## KTlSe3 [P21/c]
r2SCAN results
relative mass loss Δm/m0 for the first Se removal step: 16.4 %